Calculated properties

Q: What does r2SCAN+rVV10 give for Y6RuSb2 (space group P-62m)?
A: The magnetic moment per atom is 0.11 μ_B/atom.

Q: What does DFT (r2SCAN) give for YNi2Sn2 (space group P4/nmm)?
A: The average Bader charge of Y is 1.73 e, the average Bader charge of Ni is -0.68 e and the average Bader charge of Sn is -0.19 e.

Task: estimate the r2SCAN+U+rVV10 result for K3InCr2Cl9 (space group P-3m1).
Answer: volume 25.6 Å3/atom

Task: estimate the r2SCAN+rVV10 result for C9H14N2O2 (space group P21).
Answer: volume 8.1 Å3/atom

Q: What does DFT (r2SCAN) give for YScRh4Ga2 (space group P4/mmm)?
A: The average atomic basin volume of yttrium from Bader analysis is 12.5 Å3, the average atomic basin volume of scandium from Bader analysis is 9.4 Å3, the average atomic basin volume of rhodium from Bader analysis is 19.0 Å3 and the average atomic basin volume of gallium from Bader analysis is 13.6 Å3.

Task: estimate the DFT (r2SCAN) result for NbCoSn (space group F-43m).
Answer: 5p orbital population per Sn atom (occupied states) 3.0 and occupied Sn 5p band center relative to the valence band maximum -2.56 eV

Task: estimate the DFT (r2SCAN) result for BaCaReN3 (space group P63/mmc).
Answer: r2SCAN band gap before spin-orbit correction 2.50 eV

Q: What does DFT (r2SCAN) give for Gd2TiO5 (space group Pnma)?
A: The a-axis hole effective mass is 2.5 m_e, the mh* (∥ b) is 7.5 m_e and the hole effective mass along the c axis is 8.7 m_e.

Task: estimate the r2SCAN+U result for titanium borate (TiBO3) (space group C2/c).
Answer: ΔE_hull 0.0 meV/atom and crystal density 3.73 g/cm^3

Task: estimate the DFT (r2SCAN) result for ScTiCuZn (space group F-43m).
Answer: Sc 3d contribution to N(EF) in states per eV per Sc atom 0.74, Ti 3d contribution to N(EF) in states per eV per Ti atom 0.73, Cu 3d contribution to N(EF) in states per eV per Cu atom 0.11 and Zn 3d contribution to N(EF) in states per eV per Zn atom 0.010

Q: What does DFT (r2SCAN) give for TlC4O2F2 (space group P-1)?
A: The effective mass of holes at an angle of 4° to [1−10] is 1.7 m_e, the mh at 12° to the (001) plane normal is 8.1 m_e and the hole mass 31° off the bc-plane normal is 11 m_e.

Task: estimate the r2SCAN+rVV10 result for K3Ac3PaS8 (space group R-3m).
Answer: magnetic moment per atom 0.07 μ_B/atom